Within r2SCAN, LiW15 in R-3m, rhombohedral (small pair separation) is found to have a shortest distance between the two Li atoms of 2.628 Å.

Within r2SCAN, Y6Li2Cu10Sn3Ge9 in P1, triclinic (small pair separation) is found to have a shortest distance between the two Li atoms of 4.045 Å.